At the rev-vdW-DF2 level, an ordered monolayer of the alcohol C10H5F17O (R-OH → RO* + H*, R = 1H,1H,2H,2H-perfluorodecyl, H* on a surface anion) on bare (-111)-oriented monoclinic HfO2 surface (grafting density 2.29 molecules/nm², 1 per simulation cell) (remark: not checked against measurements) shows a grafting energy per molecule from the vapour onto the ungrafted surface (favourable when negative) of -2.26 eV and a ΔE_rxn per unit area (vs uncoated surface + gas, negative if exothermic) of -5.2 eV/nm². At the HSE06 level, Pd2Si (space group P-62m) (r2SCAN structure) shows a mean Fermi velocity v_F of 9.09 ×10⁵ m/s. According to HSE06 + Boltzmann transport with a constant mean free path, CuLuSi (space group P63/mmc) (crystal structure from r2SCAN) (remark: the same calculation in r2SCAN missed its lab check; the mean Hall coefficient's sign depends on the scattering that is assumed) has a 295 K ordinary Hall coeff. (low field, B along a, − for electrons, + for holes) of 0.779 ×10⁻¹⁰ m³/C, an ordinary Hall coefficient R_0 in the low-field limit (T = 295 K, H ∥ c, negative for electrons) of -6.76 ×10⁻¹⁰ m³/C and an orientationally averaged weak-field ordinary Hall coefficient at 295 K of -1.74 ×10⁻¹⁰ m³/C. According to one-shot HSE06 on r2SCAN+rVV10 orbitals and geometries, a free-standing (111) film of 10 cation layers cut from polar orthorhombic (Pca21) ZrO2 (polar axis c, with 4 H2O taken up on each face and 1 × (H⁺ taken off on the positive face and H⁺ added on the negative face) per 46 Å² cell) (remark: not checked against measurements; some molecules are loosely bound and turn easily; sensitive to the arrangement of H; the k-mesh can miss a band edge) has an electron affinity (EA) based on the bulk conduction band edge, on the face with positive polarisation charge of 1.49 eV and an electron affinity from the bulk CBM at the negative polar surface of 0.44 eV.